{"formula": "tetragonal zircon bismuth orthovanadate", "case": "+0.8% biaxial strain in the (001) plane", "xc": "revTPSS", "energy relative to the unstrained cell [meV/atom]": 0.817, "mean in-plane stress, positive in tension [GPa]": 1.441}
{"formula": "ZnCoMn2", "sg": "P4mm, tetragonal", "case": "at 10 GPa", "xc": "HSE", "density of states within about 0.2 eV of the Fermi level [states/eV per atom]": 0.269, "spin polarisation near the Fermi level [%]": -3.95, "largest spin moment on one atom [μB]": 4.287}